Crystal  Space group  Case  Functional  Remark  Result
amorphous SiO2 with 4.1 OH per nm²  -  C atom (bonded to 3 H and Al; one of 2 alike) of intact adsorbed AlMe2Cl, coverage 0.69 per nm²  PBEsol ΔSCF on r²SCAN+rVV10 geometries  its lab check passed, but had no case like this; one small patch, and a learned potential made the glass; the surface is metastable, as it has a lower form  C 1s core-electron binding energy (CEBE) from the adsorbate-free substrate's vacuum level on a scale anchored to one measured line 288.59 eV
aqueous [TeO(C2H4NO2)(OH)4]⁻  -  octahedral, singlet, ligand bound by 1 amine N; ligand, in any protonation state: glycinate  ωB97M-V/SMD//B3LYP-D4 with no outer waters  -  Wiberg index of the tellurium–amine nitrogen bond 0.38; WBI for the terminal Te–oxo bond 0.92; WBI_min(Te–OH) 0.56; max. WBI(Te–OH) 0.64
amorphous InGaZnO4 (cooled at 270 K/ps)  -  O atom (of those within 4 Å) whose 1s level changes most at an O vacancy (charge 0)  r²SCAN with a full core hole  such values missed their lab check; a learned potential made the glass; some sites aren't minima in HSE06; some sites include a lasting rearrangement of the glass  16-site average of the O K-edge NEXAFS centroid shift with respect to the same atom in the defect-free cell -0.05 eV; O K-edge XAS center-of-mass shift relative to the same atom with no defect (bottom of the range over 16 sites) -0.41 eV; change in centroid energy of an atom's O K-edge absorption on introducing the defect, highest of 16 sites 0.26 eV; 1σ spread in the O K-edge centroid shift across 16 sites 0.18 eV
Ca/Sn co-substituted wurtzite AlN with cation-site fractions of 16.7% Ca and 16.7% Sn  -  zero external stress, random alloy modelled by one Al32Ca8Sn8N48 SQS  LDA  -  static k value perpendicular to the c-axis at fixed strain 9.92; static dielectric tensor component ε33 at fixed strain 11.60
amorphous In-Zn-O with In:Zn = 1:2  -  Zn atom (bonded to 4 O at 1.95 to 1.98 Å), defect-free, melt-quenched sample 2  LAK on r²SCAN geometries  such values missed their lab check; a learned potential made the glass  ⁶⁷Zn C_Q 30.8 MHz
elementary step *Al(N(CH3)2) + *H → *Al + *HN(CH3)2 on the Al/Sc termination of Al3Sc(111)  -  -  optB88-vdW//rev-vdW-DF2  this method puts whole depositions too far uphill  surface reaction energy ΔE, each adsorbate in its own cell 0.10 eV
initially bare (110)-oriented GaAs after a surface uptake of 2.2 × 10¹⁴ HF/cm²  -  1.35 nm² surface cell  r²SCAN+rVV10  -  number of severed backbonds in the slab cell 0.0
free-standing (100) slab of tetragonal (P42/nmc) HfO2 with 8 cation layers  -  planes indexed using lattice constants 3.6, 3.6, 5.2 Å, after adsorption of 3 HCl on each face of the 37 Å² cell  LDA on r²SCAN+rVV10 geometries  not checked against measurements  surface energy γ (mean of both faces, relative to the crystal and free HCl at 0 K) -0.66 J m⁻²; E − E_ref (ref.: bulk monoclinic P21/c with isolated HCl at 0 K) -76.1 meV per cation; ΔE_bulk of the parent phase relative to the m-phase (P21/c) 114.6 meV per cation
surface-fluorinated rutile-type SnO2(110) with an areal F density of 9.3 nm⁻²  -  reaction Sn* + F* + CH3OH(g) → Sn(OCH3)* + HF(g) at a top Sn atom (originally bonded to 5 O and 1 F), 1.29 nm² surface cell  r²SCAN+rVV10  not checked against measurements; a state may be metastable; sensitive to the slab's thickness  ligand uptake energy (negative = exothermic) 0.22 eV
ordered Ga0.125Al0.875N  Cm  W_{i}, ordered alloy, chemical potentials referenced to the elemental phases  rev-vdW-DF2 with HSE06 band edges  a lower state may be missing; not checked against measurements  formation energy with the Fermi level at midgap 10.28 eV; equilibrium charge state for a mid-gap Fermi level 1 e
surface reaction HCOOH(ads) + I(ads) → HCOO(ads) + HI(ads) on Mo(321)  -  -  r²SCAN+rVV10//rev-vdW-DF2  not checked against measurements  surface reaction energy ΔE, each adsorbate in its own cell 1.26 eV
interstitial hydrogen in amorphous gallium zinc oxide (Ga:Zn = 2:1)  -  168-atom supercell, sample 6  HSE06 (relaxed in HSE06) + transition-state theory with r²SCAN prefactors  a learned potential made the glass; the activation energy is too high, to judge by measurements; the highest saddle's energy is only estimated  activation energy for defect diffusion (charge +1, 100–400 °C) 1.30 eV; log D0 (base 10, D0 in cm²/s) from the Arrhenius relation D = D0 exp(-Ea/kT), q = +1, 100 to 400 °C -1.1